DFT results

Hf3Ta3Zr2V (space group R3) by DFT-r2SCAN (remark: doubtful) => energy of mixing from HfTaZr and HfTaV in the P3m1 structure 7.355 meV/atom